| crystal | case | method | remark | result |
|---|---|---|---|---|
| ScF3(100) at its fivefold site | ligand transfer F* + GaCl3 → Cl* + GaFCl2, which hands Cl to a top Sc atom (originally bonded to 5 F), 1.62 nm² cell | r2SCAN+rVV10 | not checked against measurements | ΔE of the deepest bound state found vs. the separated reactants -2.58 eV; reaction energy from the most stable bound state found to the separated products 2.97 eV |
| Si-Si bond rupture of Si(OH)F-Si under attack by water (with help from NH$_{3}$) in aqueous solution, on an edge of a ten-atom cage of silicon with H caps, as on a (100) face (cluster model) | 3 added explicit waters, c(etchant) = 1 mol/L, along the associative path | PBE0-D3(BJ)/SMD//B3LYP-D4 | this method missed its lab check | Gibbs free energy of the product complex relative to the separated reactants at 25 °C -70.4 kJ/mol |
| N,F-codoped polar orthorhombic Hf$_{0.5}$Zr$_{0.5}$O$_{2}$ (Pca2_1) with N on 3.12% and F on 3.12% of the anion sites | zero external stress, one Hf$_{16}$Zr$_{16}$O$_{60}$N$_{2}$F$_{2}$ SQS supercell, one domain, index 1 for the long axis and 3 for the polar axis, pointing along P relative to fluorite | DFT (LDA) | not checked against measurements | d33 -2.0 pm/V; d31 -1.2 pm/V; d32 -2.2 pm/V; d15 -1.8 pm/V; d24 7.7 pm/V; thin-film piezoelectric coefficient d33,f along c, substrate-clamped -3.19 pm/V |
| surface-hydroxylated (0001) α-Al$_{2}$O$_{3}$ (areal density of bridging OH = 15.3 nm⁻²) | C atom (bonded to 3 C; 3.0 Å above the adsorbate-free surface's top heavy atom) of intact adsorbed Mg(EtCp)2, adsorption density 0.73 nm⁻² | r2SCAN on r2SCAN+rVV10 geometries | partly dissociated, with a bond stretched by over 18% | ground-state Bader charge of C -0.11 e; Bader atomic charge q(C) in the core-hole final state, hole charge counted -1.22 e; Bader electrons gained by the adsorbate upon core-hole creation (overestimates the charge transfer) 0.12 |
| diamond (C) | complex of a substitutional aluminum atom and a substitutional nitrogen atom, charge -1, spin 1/2, about Cs symmetry, nucleus: Al with 1 N at 1.71 Å and 3 C at 1.78 to 1.80 Å, part of the defect, 2.64 Å from the atom with the most spin | PBEsol on HSE06 geometries | the isotropic part lacks core polarization | ²⁷Al Fermi contact coupling A$_{iso}$ -0.38 MHz; b(²⁷Al) = (A$_{∥}$ − A$_{iso}$)/2 0.80 MHz |
| amorphous In-Ga-Zn-O (In:Ga:Zn = 1:4:1) | Zn atom (neighbours O at 1.91, 1.96 and 2.04 Å; H at 1.72 Å; nearest metal Zn at 2.76 Å; 1.72 Å from the defect) at an O vacancy holding two H (charge 0; as two H on metals; the missing O was bonded to 1 In, 1 Ga and 2 Zn; nearest metals Zn at 1.9 Å, Zn at 2.0 Å, In at 2.2 Å, Ga at 2.3 Å and Ga at 3.6 Å) | LAK ΔSCF on r2SCAN geometries | not checked against measurements; a learned potential made the glass; includes a lasting rearrangement of the glass | core-electron binding energy shift ΔCEBE of Zn 2p from the Zn mean in the defect-free film 0.55 eV |
| vacant oxygen site near the boundary between amorphous Al$_{2}$O$_{3}$ and the ($\bar{2}$01) face of β-phase Ga$_{2}$O$_{3}$ | distance to interface 1 = 3.1 Å, in a-Al$_{2}$O$_{3}$, Al coordination number 3 | hybrid DFT (HSE06) | one site in one model | total spin moment in charge state +1 1 Bohr magnetons; shortest distance between Al atoms on opposite sides of the vacancy, charge state +1 3.52 Å; largest Hirshfeld-projected spin on any one atom, an Al atom, charge state +1 0.29 Bohr magnetons |
| MgCp2 adsorbed on bare Mo(110) | coverage 0.89 per nm², intact | r2SCAN+rVV10 | partly dissociated, with a bond stretched by over 18% | surface preparation energy (distortion to the adsorption geometry) 0.81 eV; deformation energy of the adsorbate 7.13 eV; E$_{int}$ between the deformed adsorbate and surface -11.33 eV |